Q: What does r2SCAN meta-GGA give for the (101) surface of Ag2CuAsS4 (space group I-42m, tetragonal)?
A: The specific surface energy is 0.30 J/m2.

Task: estimate the r2SCAN+rVV10 result for LiBiSe2 (space group R-3m, rhombohedral).
Answer: atomic volume 23.9 Å^3/atom

Task: estimate the the RPA on formation and cohesion (on r2SCAN's orbitals) result for MnFeCo2 (space group P4/mmm) (remark: from α-Mn and ferromagnetic hcp Co).
Answer: formation energy E_f at the RPA level -0.05 eV per atom

Q: What does r2SCAN meta-GGA give for the (10-11) surface of Mn4GaSb (space group P-6m2, hexagonal)?
A: The specific surface energy is 1.02 J/m2.

Task: estimate the r2SCAN meta-GGA result for CmCo2 (space group I41/amd).
Answer: largest local moment 7.03 μB, magnetisation μ_0M 1.21 T, magnitude of the spin polarization at the Fermi level 64 % and FM stabilisation energy against the most favourable competing order 24 meV per magnetic atom

Q: What does r2SCAN+rVV10 give for HgGeMoBr6 (space group C2/m, monoclinic)?
A: The largest local moment is 2.15 μB, the magnetisation μ_0M is 0.00 T and the FM stabilisation energy against the most favourable competing order is -17 meV per magnetic atom.

Q: What does r2SCAN meta-GGA give for the (310) surface of spinel zinc thiochromite?
A: The specific surface energy is 0.99 J/m2.

Task: estimate the r2SCAN meta-GGA result for Ca2PdWO6 (space group P2_1/c, monoclinic).
Answer: bulk modulus B_0 148 GPa

Q: What does r2SCAN meta-GGA give for the (110) surface of WP (space group I41md)?
A: The specific surface energy is 1.83 J/m2.

Task: estimate the DFT-LDA result for Ca11La3Sm2O14 (space group P4mm, tetragonal) (compare: mixture) (remark: 4f levels left out).
Answer: volume in the local-density approximation 14.71 Å^3/atom and E_f (LDA) -3.056 eV per atom

Q: What does DD-r2SCANH give for LiSiBO4 (space group Pc, monoclinic)?
A: The offset of the lowest direct gap above the band gap computed with DD-r²SCANH is 0.15 eV.

Q: What does r2SCAN meta-GGA give for Ba2PtSiO6 (space group P-3m1, trigonal)?
A: The mass density is 6.91 g cm⁻³, the energy relative to the most stable decomposition products is 104 meV/atom and the cohesive energy is 5.53 eV per atom.

Q: What does r2SCAN meta-GGA give for MgMn3CoNi3 (space group R-3m, rhombohedral)?
A: The modulus of rigidity (G) is 93 GPa and the Young modulus is 233 GPa.

Q: What does r2SCAN meta-GGA give for Ni3Pd3Si2B (space group P-62m, hexagonal)?
A: The modulus of rigidity (G) is 66 GPa and the Young modulus is 180 GPa.

Q: What does r2SCAN meta-GGA give for Fe3B (space group P42/n)?
A: The atomic volume is 9.9 Å^3/atom.

Q: What does r2SCAN+U+rVV10 give for Cr2OCl4 (space group C2/m, monoclinic)?
A: The atomic volume is 19.3 Å^3/atom.

Task: estimate the BEEF-vdW result for CuZn2AlTe4 (space group I-42m, tetragonal).
Answer: atomic volume 29.4 Å^3/atom

Task: estimate the r2SCAN+rVV10 result for TmWO3(PO4) (space group R-3m, rhombohedral) (remark: 4f moments left out).
Answer: net magnetization 0.00 μB/atom

Q: What does r2SCAN+U give for ZnNi3O4 (space group P63/mmc)?
A: The mass density is 6.75 g cm⁻³ and the energy relative to the most stable decomposition products is 142 meV/atom.

Q: What does r2SCAN+rVV10 give for Ga2Se (space group I41/amd)?
A: The mass density is 4.97 g cm⁻³, the energy relative to the most stable decomposition products is 130 meV/atom, the cohesive energy is 3.24 eV per atom and the DOS at the Fermi level is 0.13 per eV per atom.
In the lab, Ga2Se (phase not stated) shows a density of 5.02 g/cm³.

Task: estimate the r2SCAN meta-GGA result for chromium titanium aluminium carbide (TiCr2AlC2) (space group P6_3/mmc, hexagonal).
Answer: mass density 5.04 g cm⁻³, energy relative to the most stable decomposition products -12 meV/atom, cohesive energy 5.51 eV per atom and DOS at the Fermi level 0.37 per eV per atom
In experiments on it, the density is 5.04 g/cm³ (ceramic).

Q: What does r2SCAN+U+rVV10 give for Mn2WO7 (space group P21/c)?
A: The ΔH_f is -1.94 eV per atom.

Q: What does r2SCAN meta-GGA give for Sc5Ni2 (space group C2/c, monoclinic)?
A: The mass density is 4.04 g cm⁻³, the energy relative to the most stable decomposition products is 10 meV/atom, the cohesive energy is 4.48 eV per atom and the DOS at the Fermi level is 1.21 per eV per atom.

Task: estimate the HSE06 hybrid DFT result for Ca6Pt5RhF24 (space group P-1).
Answer: net magnetization 0.00 μB/atom